Hf2AgN (space group Cmcm), (0 0 1) surface
functional: DFT (r2SCAN)
work function: 3.8 eV

Pt2Ge (space group I4/mmm), (001) surface
functional: DFT (r2SCAN)
work function: 5.1 eV